First-principles data

* rhombohedral ZrSnGeSi3N8 [R3m, no. 160], +1.2% uniaxial strain along [0001]: PBE0@PBE computed lowest direct band-gap energy E_dir 2.773 eV
* Al2AsPO8 [P222], -2.4% biaxial strain in the (100) plane: PBE+D3(BJ) computed lowest direct band-gap energy E_dir 3.722 eV
* monoclinic GeSi2N4 [P21/m, no. 11]: HSE06@PBE computed lowest direct band-gap energy E_dir 5.383 eV
* Y2ScAlO6 [P-6m2]: GW (G0W0@PBEsol) computed lowest direct band-gap energy E_dir 5.541 eV
* tetragonal ZnPbO2 [P4mm, no. 99]: HSE06@PBE computed lowest direct band-gap energy E_dir 3.062 eV
* ordered Hf0.5Zr0.5Se2, 2D sheet, +3% uniaxial strain along a shortest lattice vector: HSE computed lowest direct band-gap energy E_dir 1.191 eV
* monoclinic AlTaO4 (aluminium tantalate) [C2/m, no. 12], -2.25% uniaxial strain along [010]: mBJ computed lowest direct band-gap energy E_dir 5.730 eV
* BAl2N3 [P3m1], at 9 GPa: HSE06@PBE computed lowest direct band-gap energy E_dir 5.457 eV